Simulation summary

## Co₂PtSe₄ (Fd3̄m)
DFT (r2SCAN) results
average atomic basin volume of cobalt from Bader analysis: 10.4 Å³
average atomic basin volume of platinum from Bader analysis: 23.4 Å³
average atomic basin volume of selenium from Bader analysis: 20.5 Å³

## Rb3Ca(AsO4)2 (C2/m)
DFT (r2SCAN) results
average atomic basin volume of rubidium from Bader analysis: 24.8 Å³
average atomic basin volume of calcium from Bader analysis: 11.9 Å³
average atomic basin volume of arsenic from Bader analysis: 7.8 Å³
average atomic basin volume of oxygen from Bader analysis: 17.1 Å³

## Lu₂O₂(CO₃) (Cmcm)
DFT (r2SCAN) results
average atomic basin volume of lutetium from Bader analysis: 11.8 Å³
average atomic basin volume of carbon from Bader analysis: 3.2 Å³
average atomic basin volume of oxygen from Bader analysis: 13.0 Å³

## K₃CaPu₂O₉ (Cm)
r²SCAN+U results
average atomic basin volume of potassium from Bader analysis: 18.4 Å³
average atomic basin volume of calcium from Bader analysis: 11.6 Å³
average atomic basin volume of plutonium from Bader analysis: 13.5 Å³
average atomic basin volume of oxygen from Bader analysis: 15.3 Å³

## Ca₂AlTiO₅ (Cc)
r²SCAN+U results
average atomic basin volume of calcium from Bader analysis: 11.9 Å³
average atomic basin volume of aluminum from Bader analysis: 3.6 Å³
average atomic basin volume of titanium from Bader analysis: 8.0 Å³
average atomic basin volume of oxygen from Bader analysis: 15.2 Å³

## AsSe (Pmma)
r²SCAN+rVV10 results
average atomic basin volume of arsenic from Bader analysis: 23.1 Å³
average atomic basin volume of selenium from Bader analysis: 35.5 Å³

## Nb₂Ru₂In (Cmcm)
DFT (r2SCAN) results
average atomic basin volume of niobium from Bader analysis: 14.4 Å³
average atomic basin volume of ruthenium from Bader analysis: 18.6 Å³
average atomic basin volume of indium from Bader analysis: 16.2 Å³

## BaBe₂(AsO₄)₂ (P3̄m1)
DFT (r2SCAN) results
average atomic basin volume of barium from Bader analysis: 25.8 Å³
average atomic basin volume of beryllium from Bader analysis: 1.3 Å³
average atomic basin volume of arsenic from Bader analysis: 7.8 Å³
average atomic basin volume of oxygen from Bader analysis: 16.1 Å³

## Sc₂Mg₂Hf₃ (Cmmm)
DFT (r2SCAN) results
average atomic basin volume of scandium from Bader analysis: 16.2 Å³
average atomic basin volume of magnesium from Bader analysis: 27.8 Å³
average atomic basin volume of hafnium from Bader analysis: 25.7 Å³

## CsCeFeSe₃ (Cmcm)
r²SCAN+rVV10 results
average atomic basin volume of cesium from Bader analysis: 38.4 Å³
average atomic basin volume of cerium from Bader analysis: 20.3 Å³
average atomic basin volume of iron from Bader analysis: 14.6 Å³
average atomic basin volume of selenium from Bader analysis: 37.6 Å³

## Sc₂CoPtGa₄ (Amm2)
DFT (r2SCAN) results
average atomic basin volume of scandium from Bader analysis: 11.3 Å³
average atomic basin volume of cobalt from Bader analysis: 16.2 Å³
average atomic basin volume of platinum from Bader analysis: 23.8 Å³
average atomic basin volume of gallium from Bader analysis: 16.7 Å³

## SrPt₂In₅ (Immm)
DFT (r2SCAN) results
average atomic basin volume of strontium from Bader analysis: 21.0 Å³
average atomic basin volume of platinum from Bader analysis: 27.5 Å³
average atomic basin volume of indium from Bader analysis: 22.6 Å³

## InGeTaS₅ (P1̄)
DFT (r2SCAN) results
average atomic basin volume of indium from Bader analysis: 30.8 Å³
average atomic basin volume of germanium from Bader analysis: 12.4 Å³
average atomic basin volume of tantalum from Bader analysis: 12.1 Å³
average atomic basin volume of sulfur from Bader analysis: 28.4 Å³

## Er₂Co₃Si₅ (C2/c)
DFT (r2SCAN) results
average atomic basin volume of erbium from Bader analysis: 14.2 Å³
average atomic basin volume of cobalt from Bader analysis: 13.9 Å³
average atomic basin volume of silicon from Bader analysis: 14.7 Å³

## TiPdCuZn (F4̄3m)
DFT (r2SCAN) results
average atomic basin volume of titanium from Bader analysis: 9.9 Å³
average atomic basin volume of palladium from Bader analysis: 19.0 Å³
average atomic basin volume of copper from Bader analysis: 14.3 Å³
average atomic basin volume of zinc from Bader analysis: 12.8 Å³

## LaAgW2O8 (C2/m)
DFT (r2SCAN) results
average atomic basin volume of silver from Bader analysis: 20.3 Å³
average atomic basin volume of lanthanum from Bader analysis: 17.7 Å³
average atomic basin volume of tungsten from Bader analysis: 9.1 Å³
average atomic basin volume of oxygen from Bader analysis: 13.7 Å³

## MgMnPdAu (F-43m)
DFT (r2SCAN) results
average atomic basin volume of magnesium from Bader analysis: 5.4 Å³
average atomic basin volume of manganese from Bader analysis: 12.0 Å³
average atomic basin volume of palladium from Bader analysis: 21.8 Å³
average atomic basin volume of gold from Bader analysis: 25.3 Å³

## Y₃AgAl₃Ge₂ (P6̄2m)
DFT (r2SCAN) results
average atomic basin volume of yttrium from Bader analysis: 16.2 Å³
average atomic basin volume of silver from Bader analysis: 27.3 Å³
average atomic basin volume of aluminum from Bader analysis: 15.7 Å³
average atomic basin volume of germanium from Bader analysis: 30.2 Å³

## La3Zn2Al (P-3m1)
DFT (r2SCAN) results
average atomic basin volume of lanthanum from Bader analysis: 25.8 Å³
average atomic basin volume of zinc from Bader analysis: 26.7 Å³
average atomic basin volume of aluminum from Bader analysis: 31.0 Å³

## Tl2UBr6 (P-1)
r²SCAN+rVV10 results
average atomic basin volume of thallium from Bader analysis: 33.2 Å³
average atomic basin volume of uranium from Bader analysis: 19.7 Å³
average atomic basin volume of bromine from Bader analysis: 36.7 Å³

## CaCuMg₃₀O₃₂ (P4/mmm)
r²SCAN+U results
average atomic basin volume of calcium from Bader analysis: 9.8 Å³
average atomic basin volume of copper from Bader analysis: 8.7 Å³
average atomic basin volume of magnesium from Bader analysis: 4.5 Å³
average atomic basin volume of oxygen from Bader analysis: 14.1 Å³

## Ti₂Ni₂Ga (P4₂/mnm)
DFT (r2SCAN) results
average atomic basin volume of titanium from Bader analysis: 10.0 Å³
average atomic basin volume of nickel from Bader analysis: 15.5 Å³
average atomic basin volume of gallium from Bader analysis: 17.3 Å³

## costibite CoSbS
DFT (r2SCAN) results
average atomic basin volume of cobalt from Bader analysis: 11.4 Å³
average atomic basin volume of antimony from Bader analysis: 20.6 Å³
average atomic basin volume of sulfur from Bader analysis: 19.1 Å³

## Ba4Pt2Ga3 (C2/m)
DFT (r2SCAN) results
average atomic basin volume of barium from Bader analysis: 34.3 Å³
average atomic basin volume of platinum from Bader analysis: 28.9 Å³
average atomic basin volume of gallium from Bader analysis: 25.3 Å³

## Sr₂MnCmO₆ (P2₁/c)
r²SCAN+U results
average atomic basin volume of strontium from Bader analysis: 16.3 Å³
average atomic basin volume of manganese from Bader analysis: 6.8 Å³
mean Bader volume per curium atom: 14.7 Å³
average atomic basin volume of oxygen from Bader analysis: 13.2 Å³

## LaRhP (I41md)
DFT (r2SCAN) results
average atomic basin volume of lanthanum from Bader analysis: 20.6 Å³
average atomic basin volume of rhodium from Bader analysis: 20.7 Å³
average atomic basin volume of phosphorus from Bader analysis: 20.3 Å³

## PuTe₂ (P4/nmm)
r²SCAN+rVV10 results
average atomic basin volume of plutonium from Bader analysis: 22.2 Å³
average atomic basin volume of tellurium from Bader analysis: 33.5 Å³

## PdPt2Cu (P4/mmm)
DFT (r2SCAN) results
average atomic basin volume of palladium from Bader analysis: 13.9 Å³
average atomic basin volume of platinum from Bader analysis: 16.6 Å³
average atomic basin volume of copper from Bader analysis: 10.0 Å³

## Mg3Rh2Au (Cmmm)
DFT (r2SCAN) results
average atomic basin volume of magnesium from Bader analysis: 5.2 Å³
average atomic basin volume of rhodium from Bader analysis: 25.3 Å³
average atomic basin volume of gold from Bader analysis: 26.3 Å³

## CaAg₂Zn₉ (R3̄m)
DFT (r2SCAN) results
average atomic basin volume of calcium from Bader analysis: 13.4 Å³
average atomic basin volume of silver from Bader analysis: 19.8 Å³
average atomic basin volume of zinc from Bader analysis: 15.2 Å³

## VTeSe (P1̄)
r²SCAN+rVV10 results
average atomic basin volume of vanadium from Bader analysis: 10.5 Å³
average atomic basin volume of tellurium from Bader analysis: 32.7 Å³
average atomic basin volume of selenium from Bader analysis: 27.3 Å³

## Sc₄AuSbO (Cmcm)
DFT (r2SCAN) results
average atomic basin volume of scandium from Bader analysis: 11.8 Å³
average atomic basin volume of gold from Bader analysis: 37.7 Å³
average atomic basin volume of antimony from Bader analysis: 38.2 Å³
average atomic basin volume of oxygen from Bader analysis: 12.2 Å³